Calculations on C13H10ClI2N in C2/c, no. 15 with r2SCAN+rVV10 shifted to the HSE06 gap yield a calculated onset energy in excess of the band gap Eg of 0.33 eV, a direct optical absorption onset E_onset at 10 μm⁻¹ of 2.75 eV, a 589 nm absorption coefficient due to k-conserving transitions of 0.00 per μm and a η_max of an ideal 0.5 μm thick solar cell (direct transitions only) of 10.8 %.

Calculations on VNaRb2Cl6 in Fm-3m, no. 225 with r2SCAN+U+rVV10 yield an E_f of -1.98 eV/atom.

Calculations on IrMnBiO6 in P42nm, no. 102 with r2SCAN+U yield a bismuth 6s density of states at the Fermi energy per eV per bismuth atom of 0.057, a bismuth 6p density of states at the Fermi energy per eV per bismuth atom of 0.017, a manganese 3d density of states at the Fermi energy per eV per manganese atom of 0.21, an iridium 5d density of states at the Fermi energy per eV per iridium atom of 0.34 and an oxygen 2p density of states at the Fermi energy per eV per oxygen atom of 0.079.

Calculations on CuF2 in Pbcn, no. 60 with DFT (r2SCAN) yield an E_hull of 7 meV atom⁻¹, a cohesive energy of 3.71 eV/atom and a volumetric mass density of 4.95 g/cm3. Measurements on CuF2 (P21/c) find a cohesive energy of 3.55 eV per atom (heats of formation) and a density of 4.85 g/cm³.

With r2SCAN shifted to the HSE06 gap with spin–orbit coupling, we obtain for PbNa4F6 in Cmcm, no. 63 a direct optical absorption onset E_onset at 1 μm⁻¹ of 5.82 eV, a calculated onset energy in excess of the band gap Eg of 0.19 eV, a direct optical absorption onset E_onset at 10 μm⁻¹ of 5.82 eV, a 589 nm absorption coefficient due to k-conserving transitions of 0.00 per μm and a η_max of an ideal 0.5 μm thick solar cell (direct transitions only) of 0.0 %.

Calculations on MgGaO4B in Pnma, no. 62 with DFT (r2SCAN) yield a Ga NQCC (absolute value) of 20.1 MHz, a frequency of the uppermost Ga NQR line of 10.3 MHz, a principal EFG component Vzz at the B site of 2.83 ×10²¹ V/m², a ηQ(B) of 0.34, a B NQCC (absolute value) of 2.78 MHz and a frequency of the uppermost B NQR line of 1.41 MHz.

With r2SCAN shifted to the HSE06 gap, we obtain for Rb2AgF6 in I4/mmm an ordinary index no at 589 nm (E ⊥ c) of 1.76 and a RI at 589 nm (along c) of 1.88.

With DFT (r2SCAN), we obtain for IrCuAcO5 in P-1, no. 2 a density of states effective mass for electrons of 6.8 m_0, a conduction band effective density of states Nc at 300 K of 4.5e+20 cm⁻³, a ΔE to next CB (same spin) of 0.00 eV, a hole mass of 2.4 m_0, a density of states effective mass of holes of 4.7 m_0 and a NV (300 K) of 2.6e+20 cm⁻³.